Experimentally, SnSe2 (P-3m1) has a band gap of 0.97 eV (trigonal). HSE06+D3 gives 1T-SnSe2 (space group P-3m1) a calculated bandgap energy of 1.41 eV.
DFT-PBEsol predicts that YW5 (space group P2/m) has an average volume per atom of 16.9 Å³/atom.
PET-OMat-S+D3(BJ) (machine-learned potential) predicts that HfZr2Se3S3 (space group P1) has an average volume per atom of 23.2 Å³/atom.
DFT-HSE06 gives stannite Ag2ZnSnS4 (+1% biaxial strain in the (001) plane) an average volume per atom of 23.4 Å³/atom.
optB88-vdW predicts that ordered CsNa0.5Li0.5Te0.25Se0.75 (space group Fmm2) (remark: doubtful: it includes the strain energy of another functional's geometry) has an enthalpy of formation of -1.21 eV per atom.
DFT-r2SCAN gives K2Li4LaAcAs4 (space group C2/m) a lowest optical phonon frequency at Γ (imaginary shown as negative) of 68.79 cm^-1, an average high-frequency dielectric constant of 7.720 and a static refractive index n(0) averaged over directions of 2.778.
SevenNet-0 (machine-learned potential) gives CrB-type YGe (space group Cmcm) (+3.6% shear strain between [010] and [100]) (remark: without LO-TO splitting) a highest Γ-point phonon frequency of 155 cm^-1.
DFT-PBEsol gives TiNb5Sb2 (space group P-4m2) a single-crystal elastic constant C33 of 293.6 GPa, a single-crystal elastic constant C44 of 61.34 GPa, a Poisson's ratio (Hill) of 0.327, a polycrystalline longitudinal sound velocity of 5.528 km s⁻¹, a shear sound speed (polycrystalline) of 2.803 km s⁻¹ and a Θ_D (elastic) of 358.2 K.
DFT-PBEsol gives Ca3SnS4 (space group P4/mmm) a bulk modulus B_0 of 61 GPa.
DFT-HSE06 predicts that Mg2Sn4BiAs3 (space group Cm) has a calculated bandgap energy of 0.00 eV.
DFT-HSE06 predicts that Ba2Ag2SeTeF2 (space group P4mm) (-1.5% biaxial strain in the (100) plane) (remark: without LO-TO splitting) has a highest Γ-point phonon frequency of 255 cm^-1.
DFT-r2SCAN gives LaTlS2 (space group R-3m) a cell parameter a of 4.275 Å, a cell length c of 22.25 Å, a theoretical density of 5.763 g/cm^3 and an average nearest-neighbor distance of 3.001 Å.
HSE03 predicts that ZrPtPdZn (space group F-43m) (remark: without LO-TO splitting) has a highest Γ-point phonon frequency of 187 cm^-1.
DFT-HSE06 gives BaAuSn (space group P63/mmc) (+0.75% biaxial strain in the (11-20) plane) a lowest optical phonon frequency at Γ (imaginary shown as negative) of 29.32 cm^-1.
TASK predicts that Ba4SSe3 (space group Pmmm) has an orientationally averaged effective hole mass (harmonic average) of 0.626 m_e.
DFT-HSE06 gives Be2PN3 (space group Cmc21) a calculated direct gap E_g,dir of 6.483 eV.
M08-SO gives ZrSi3C4 (space group P-4m2) (on the lattice of TiSi3C4) a calculated bandgap energy of 3.80 eV.
rVV10 gives ClBr (space group P21/c) an average volume per atom of 29.7 Å³/atom.
DFT-PBEsol gives Hf2NS (space group P63/mmc) an average volume per atom of 14.0 Å³/atom.
DFT-r2SCAN gives LaYP2 (space group P4/mmm) an average DOS within approximately ±0.2 eV of the Fermi level of 0.053 states/eV per atom.
SG4 predicts that ordered Cs0.25Rb0.5K0.25F (space group Imm2) (on the lattice of CsRb2AgF4) has an average high-frequency dielectric constant of 2.213 and a static refractive index n(0) averaged over directions of 1.488.
DFT (LDA) predicts that GaAl2B2P5 (space group R3m) (remark: doubtful: it includes the strain energy of another functional's geometry) has an enthalpy of formation of -0.28 eV per atom.
PET-OMat-S (machine-learned potential) gives HgZn2Se3 (space group C2) a Hill-averaged shear modulus G_H of 21.41 GPa, a VRH Young's modulus of 54.80 GPa, a Poisson's ratio (Hill) of 0.280, a polycrystalline longitudinal sound velocity of 3.239 km s⁻¹, a shear sound speed (polycrystalline) of 1.790 km s⁻¹ and a Θ_D (elastic) of 207.2 K.
DFT-PBEsol predicts that SrPdAg4 (space group P-6m2) (remark: without LO-TO splitting) has a highest Γ-point phonon frequency of 215 cm^-1.
MS2 gives CdPbSe2 (space group P4/mmm) an average DOS within approximately ±0.2 eV of the Fermi level of 0.146 states/eV per atom.
DFT-r2SCAN gives Hf2Nb5 (space group R-3m) (remark: without LO-TO splitting) a highest Γ-point phonon frequency of 189 cm^-1.
WC gives KNa2P (space group Pmmn) (+1.5% biaxial strain in the (001) plane) an average volume per atom of 28.1 Å³/atom.
SG4 predicts that CsYO2 (space group R-3m) has an orientationally averaged effective hole mass (harmonic average) of 1.053 m_e.
DD-r2SCANH gives YGaO2Se (space group P4mm) a calculated bandgap energy of 2.87 eV.
DFT-HSE06 predicts that BaAu2Al3 (space group P6/mmm) (remark: doubtful: it includes the strain energy of another functional's geometry) has an enthalpy of formation of -0.51 eV per atom.
DFT-PBEsol predicts that AcZn2PN4 (space group I-42m) (+1.5% biaxial strain in the (100) plane) has a static k value of 17.4.
PET-MAD-S 1.6 (machine-learned potential) predicts that ordered Ba0.5Sr0.5AgP (space group P-3m1) (-3.6% biaxial strain in the (0001) plane, other dimensions held) (remark: without LO-TO splitting) has a highest Γ-point phonon frequency of 276 cm^-1.